We ran r2SCAN on HSE06 geometries on interstitial Ru in diamond cubic Si [Fd-3m] (charge -1, spin 1/2, about D2d symmetry, nucleus: Si with 4 Si at 2.35 to 2.36 Å, 5.94 Å from the atom with the most spin, mean of 4 alike) and found that its Voronoi spin population of the atom is -0.002 electrons.